Computed values

| crystal | functional | remark | result |
|---|---|---|---|
| loss of one H atom from adsorbed CH3C(O)O to the Ru(10-11) surface, leaving CH2C(O)O* and H* | harmonic transition-state theory on r2SCAN+rVV10//rev-vdW-DF2 | the same calculation in rev-vdW-DF2 missed its lab check on barriers | log10(k1/s⁻¹), forward step, T = 200 °C 6.6; log10(k1/s⁻¹), forward step, T = 300 °C 7.4; log10(k1/s⁻¹), forward step, T = 400 °C 8.0; log10(k_rev/s⁻¹) at 300 °C, per site at unit coverages 4.7 |
| loss of one H atom from adsorbed SiH3OH to the Mo(111) surface, leaving SiH2OH* and H* | harmonic transition-state theory on r2SCAN+rVV10//rev-vdW-DF2 | the same calculation in rev-vdW-DF2 missed its lab check on barriers; it probably has a faster way to split | log10(k1/s⁻¹), forward step, T = 200 °C 12.8; log10(k1/s⁻¹), forward step, T = 300 °C 12.8; log10(k1/s⁻¹), forward step, T = 400 °C 12.9; log10(k_rev/s⁻¹) at 300 °C, per site at unit coverages -1.8; log10 of the reaction probability per gas-surface collision at 300 °C 0.0 |